* wurtzite GaP: PBEsol conduction-band effective mass 0.18 m_0 [lab value: GaP (F-43m): electron mass = 0.25 m_e (n-type, cyclotron mass, B along [100], pulsed-field cyclotron resonance)]
* Pt2SnGeO2 (space group Pc, No. 7), superlattice with a 2 + 2 repeat: MACE-MPA-0 (machine-learned potential) enthalpy of formation -0.72 eV per atom
* Sn4S5Se2Te (space group P3m1, No. 156): r²SCAN+D3(BJ) enthalpy of formation -0.45 eV per atom
* TaNi3AlGa (space group Pmmm, No. 47), superlattice with a 1 + 1 repeat: PET-OMat-S (machine-learned potential) enthalpy of formation -0.41 eV per atom
* SrFeCoP2 (space group I-4m2): PBEsol N(E) within ~0.4 eV of E_F 0.504 states/eV per atom, polycrystalline shear modulus in the Voigt-Reuss-Hill approximation 65.58 GPa, E_Hill 162.2 GPa, elastic tensor component C11 241.1 GPa, elastic tensor component C12 73.05 GPa, elastic tensor component C13 62.17 GPa
* BaHOBr (space group P6_3mc, No. 186): PBEsol enthalpy of formation -2.11 eV per atom
* B2 NiMn (space group Pm-3m, No. 221): HSE06 computed band gap E_g 0.00 eV [lab value: NiMn (L1_0, P4/mmm): band gap = 0 eV (a metal, no gap)]
* BaSrAt4 (space group P-3m1, No. 164), superlattice with a 1 + 1 repeat: PBEsol+D3 hole effective mass m_h* harmonically averaged over directions 0.592 m_0